[DFT (LDA)] PbI₂ (lead(II) iodide), 2D sheet: electron affinity = 3.92 eV
[PET-OMAD-S (machine-learned potential)] V₃O [I-42m]: lowest optical phonon at the zone centre (negative if imaginary) = 140.1 cm⁻¹
[LAK] Si₂H₂Cl₄ [P2₁/c], +0.5% [001] uniaxial strain (remark: doubtful): hole mass (harmonic mean over directions) = 6.361 m_e
[rVV10] tetragonal CHN [I4mm], under 1 GPa: volume = 11.5 Å³ per atom
[PBEsol+DMFT] Zn₂MnWO₆ [P2₁/c]: largest lasting moment of a d shell in the paramagnet = 4.751 μB, largest instantaneous moment of a d shell = 4.778 μB
[PET-OMat-S (machine-learned potential)] Pt₂Co₅Ni₃ [P3m1]: shear modulus (Hill average) = 89.58 GPa, Young's modulus (Hill average) = 234.2 GPa, elastic constant C11 = 354.4 GPa, elastic constant C12 = 150.0 GPa, elastic constant C13 = 118.5 GPa, elastic constant C33 = 344.5 GPa
[hybrid DFT (HSE06)] Ag₆SeO₆ [R-3], -1% biaxial strain parallel to (11-20): calculated smallest direct gap = 1.399 eV, energy relative to the unstrained cell = 0.810 meV/atom, mean in-plane stress, positive in tension = -0.711 GPa
[DFT-PBEsol] BaV₄O₆ [P4/mmm], lattice parameters set to BaNb₄O₆ values (remark: doubtful): reflectance at 589 nm = 36.09 %, refractive index at 589 nm = 2.020, extinction coefficient at 589 nm = 1.877, refractive index at 193 nm = 1.910, extinction coefficient at 193 nm = 1.565
[MS1] Sc₂YSe [R3m]: volume = 25.8 Å³ per atom
[r2SCAN+SOC] Na₃InCl₆ [R3], under 4 GPa: volume = 22.2 Å³ per atom
[DFT (r2SCAN)] Cs2AlH5 [P4/mmm]: volume = 19.9 Å³ per atom
[SCAN] C₁₀H₂₄N₂NiO₆ [C2], under 3 GPa: largest spin moment on one atom = 1.673 μB
[PET-MAD-S 1.6+D3(BJ) (machine-learned potential)] C₆H₁₈Si₂Po [C2/c]: shear modulus (Hill average) = 4.19 GPa, Young's modulus (Hill average) = 10.67 GPa, Poisson's ratio (Hill average) = 0.272
[HISS] Zr₂AuNiCu₂In₂ [P-4m2]: density of states within about 0.2 eV of the Fermi level = 0.184 states/eV per atom
[HSE06+D3] C4H8N2O3 [P21], at 3 GPa: calculated smallest direct gap = 6.181 eV, hole mass (harmonic mean over directions) = 1.916 m_e
[DFT (LDA)] Ba₂Sc₂O₅ [C2/m] (remark: doubtful): hole mass (harmonic mean over directions) = 2.181 m_e
[hybrid DFT (HSE06)] Sr₂TaNbN₂O₄ [P4cc], under 5 GPa: calculated smallest direct gap = 2.620 eV
[MACE-MPA-0 (machine-learned potential)] MnNi₁₄Sn [P4/mmm]: shear modulus (Hill average) = 82.90 GPa, Young's modulus (Hill average) = 216.8 GPa, elastic constant C11 = 329.4 GPa, elastic constant C12 = 84.78 GPa, elastic constant C13 = 151.8 GPa, elastic constant C33 = 255.3 GPa
[HSE03] Cs₂AuH₅ [I4mm], -3% biaxial strain parallel to (001): calculated band gap = 2.05 eV
[B3LYP] LiTlO [Pmmn]: calculated band gap = 1.80 eV
[PET-MAD-S 1.6 (machine-learned potential)] VWB₄ [Pmmm] (remark: without LO-TO splitting): highest zone-center phonon = 910 cm⁻¹
[rVV10] C₆H₄F₈N₂O₆ [P-1], under 2 GPa (remark: doubtful: the cell isn't fully relaxed): electron effective mass = 5.20 electron masses
[AK13] Pb₂HgZn₂Te₅ [R3m], lattice parameters set to Cd₂HgZn₂Te₅ values: hole mass (harmonic mean over directions) = 0.874 m_e
[hybrid DFT (HSE06)] CsY₅S₈ [C2/m], -2.4% biaxial strain parallel to (001): calculated band gap = 2.98 eV